First-principles data

## cubic NbFe4Ag (space group F-43m)
r2SCAN results
shortest Fe–Fe distance: 2.41 Å
minimum Nb–Fe interatomic distance: 2.85 Å
minimum Fe–Ag interatomic distance: 2.86 Å

## Cs3SrPu2Cl9 (space group P-3m1)
r²SCAN+U results
minimum Pu–Cl interatomic distance: 2.83 Å
minimum Sr–Cl interatomic distance: 2.83 Å
minimum Cs–Cl interatomic distance: 3.96 Å

## orthorhombic CaMg2Ru (space group Cmcm)
r2SCAN results
minimum Mg–Ru interatomic distance: 2.72 Å
minimum Ca–Ru interatomic distance: 2.98 Å

## cubic Rb4CaCd3Cl12 (space group Im-3m)
r²SCAN+rVV10 results
minimum Cd–Cl interatomic distance: 2.56 Å
minimum Ca–Cl interatomic distance: 2.65 Å
minimum Rb–Cl interatomic distance: 3.69 Å

## orthorhombic NaGa(SeO3)2 (space group Pnma)
r2SCAN results
minimum Se–O interatomic distance: 1.69 Å
minimum Ga–O interatomic distance: 1.93 Å
minimum Na–O interatomic distance: 2.45 Å

## Zr2FeRu (space group Fm-3m)
r2SCAN results
minimum Zr–Fe interatomic distance: 2.80 Å
minimum Zr–Ru interatomic distance: 2.80 Å

## hexagonal SrIrGa2 (space group P63/mmc)
r2SCAN results
minimum Ir–Ga interatomic distance: 2.54 Å
minimum Sr–Ga interatomic distance: 3.27 Å

## orthorhombic Mg5TiPt6 (space group Immm)
r2SCAN results
minimum Ti–Pt interatomic distance: 2.67 Å
minimum Mg–Pt interatomic distance: 2.71 Å

## RbFeP3O9 (space group P1)
r²SCAN+U results
minimum P–O interatomic distance: 1.48 Å
minimum Fe–O interatomic distance: 2.10 Å
minimum Rb–O interatomic distance: 2.86 Å

## monoclinic AgPt(SO4)2 (space group C2/m)
r2SCAN results
minimum S–O interatomic distance: 1.44 Å
minimum Pt–O interatomic distance: 2.04 Å
minimum Ag–O interatomic distance: 2.46 Å

## monoclinic AcGaSe3 (space group C2/m)
r²SCAN+rVV10 results
minimum Ga–Se interatomic distance: 2.37 Å
minimum Ac–Se interatomic distance: 3.17 Å

## rhombohedral Cu3MnCr8Se16 (space group R3m)
r2SCAN results
minimum Cu–Se interatomic distance: 2.38 Å
minimum Mn–Se interatomic distance: 2.45 Å
minimum Cr–Se interatomic distance: 2.51 Å

## cubic GaNb4Te4Se4 (space group F-43m)
r²SCAN+rVV10 results
minimum Nb–Se interatomic distance: 2.55 Å
minimum Ga–Te interatomic distance: 2.57 Å

## tetragonal ThBC (space group P4122)
r2SCAN results
minimum B–C interatomic distance: 1.50 Å
minimum Th–C interatomic distance: 2.48 Å

## Sr3Ni4In4 (space group I-43m)
r2SCAN results
shortest Ni–Ni distance: 2.50 Å
minimum Ni–In interatomic distance: 2.55 Å
minimum Sr–In interatomic distance: 3.27 Å

## orthorhombic LaAuGe3 (space group Cmcm)
r2SCAN results
minimum Au–Ge interatomic distance: 2.51 Å
shortest Ge–Ge distance: 2.62 Å
minimum La–Ge interatomic distance: 3.36 Å